1. Sr2Pt4CuAl3 in P-4m2, Ni substitutional on Cu, on 1 of 4 sublattice sites: MACE-MPA-0 (machine-learned potential) energy of substitution 0.25 eV
2. ordered BaSe0.5Te0.5 in Pmmn, S substitutional on Se, on 1 of 8 sublattice sites: MS-B86bl (remark: doubtful: it includes the strain energy of another functional's geometry) energy of substitution 0.06 eV
3. Ti2PdSi2 in C2/m, Sn substitutional on Si (next to 3 Pd, 1 Si and 5 Ti), on 1 of 12 sublattice sites: DFT-r2SCAN energy of substitution 2.06 eV
4. Nb2Pt9Al in P4/mmm, Au substitutional on Pt (site 3 of 4), on 1 of 18 sublattice sites: DFT-HSE06 energy of substitution 1.73 eV
5. Ga6AlSb7 in Imm2, Ge substituting for Ga (site 2 of 3), 1 in 12: r2SCAN+D3(BJ)-ATM (remark: doubtful) energy of substitution 1.26 eV
6. delafossite copper(I) aluminate in R-3m, W substitutional on Al, on 1 of 13 sublattice sites: r2SCAN+D3(BJ)-ATM energy of substitution 6.32 eV
7. Y2Cu2Te in P-6m2, Fe substitutional on Cu (site 2 of 2), on 1 of 12 sublattice sites: DFT-HSE06 energy of substitution 0.97 eV
8. plumboselite (Pb3SeO5), In substitutional on Se, on 1 of 4 sublattice sites: DFT-HSE06 (remark: doubtful: it includes the strain energy of another functional's geometry) energy of substitution 0.96 eV
9. 6R-tantalum(IV) selenide in R3m, Si substitutional on Se (site 3 of 4), on 1 of 16 sublattice sites: HSE06+D3(BJ) (remark: doubtful: it includes the strain energy of another functional's geometry) energy of substitution 3.16 eV
10. MgSiPAs in I212121, Sb substitutional on As, on 1 of 10 sublattice sites: vdW-DF-cx (remark: doubtful: it includes the strain energy of another functional's geometry) energy of substitution 0.80 eV
11. MoAl5 in P6322, W substitutional on Mo, on 1 of 6 sublattice sites: DFT-r2SCAN energy of substitution 0.52 eV
12. stannite CZGSe in I-42m, Fe substitutional on Zn, on 1 of 4 sublattice sites: DFT-PBEsol (remark: doubtful: it includes the strain energy of another functional's geometry) energy of substitution 1.14 eV